DFT results

r2SCAN meta-GGA gives arsenic replacing silicon neighboring chlorine replacing carbon (As_Si–Cl_C) in 4H-SiC in P63mc (on the C h site and the Si h site, net spin polarization 0 μB in the 0 charge state and 1 μB in the -1 charge state) (remark: a lower electronic state was found; depends on the cell's size; one charge would lose its carrier to a band; such barriers missed their lab check, and real ones can be far lower) a classical electron capture barrier at charge 0 from the configuration coordinate diagram of 0.15 eV, a Marcus barrier for electron capture in charge state 0 of 0.13 eV and an E_b (Marcus), hole capture, q = -1 of 2.30 eV.
r2SCAN meta-GGA predicts that strontium replacing hafnium neighboring an oxygen vacancy (Sr_Hf–V_O) in monoclinic HfO2 in P21/c (3-fold Hf-coordinated O site, mean distance 2.08 Å, total magnetic moment 0 μB for q = 0 and 1 μB for q = -1) (remark: such barriers missed their lab check, and real ones can be far lower) has a classical electron capture barrier at charge 0 from the configuration coordinate diagram of 0.01 eV and a Marcus barrier for electron capture in charge state 0 of 0.01 eV.